* oxygen vacancy near the a-Al2O3/a-SiO2 interface, z = 5.2 Å into amorphous Al2O3, with z = 0 at interface 1: TASK (remark: one site in one model; a metastable level in HSE06; includes a wider rearrangement of the stack; the carrier is trapped on other atoms nearby; the same calculation in HSE06 missed its lab check) (+1/0) charge transition level above the VBM of amorphous Al2O3 3.56 eV